DFT results

Calculations on Re grain-boundary diffusion in the Σ = 11 (113)[1-10] symmetric tilt GB of FCC Ir with RPBE (remark: the same calculation in r2SCAN missed its lab check; not relaxed in its magnetic state) yield an activation energy difference relative to bulk diffusion, along the easiest direction of -1.89 eV and a ΔQ + E_seg for the direction of lowest activation energy, with ΔQ = Qgb − Q_bulk of -1.93 eV. Calculations on diffusion of chlorine atoms along the Σ9 coincidence-site-lattice symmetric tilt boundary (114)[1-10] in fcc copper with DFT (PBEsol) (remark: the same calculation in r2SCAN missed its lab check; may depend on the cell's width) yield an activation energy difference relative to bulk diffusion, along the easiest direction of -0.43 eV and a ΔQ + E_seg for the direction of lowest activation energy, with ΔQ = Qgb − Q_bulk of -0.91 eV.